clean RuAl(110), surface Ru atom (bonded to 6 Al and 4 Ru, and to Ti of the adsorbate; 0.1 Å below the adsorbate-free surface's top heavy atom) beside intact adsorbed Ti(OMe)4, coverage 1.00 per nm² by PBEsol ΔSCF on r²SCAN+rVV10 geometries (remark: its lab check passed, but had no case like this) => Ru 3d5/2 core-level shift with respect to the substrate line 0.13 eV